DFT results

Within PET-OMat-S (machine-learned potential), Zn3HgS2Se2 (space group Cm) is found to have a lowest optical phonon at the zone centre (negative if imaginary) of 26.65 cm⁻¹.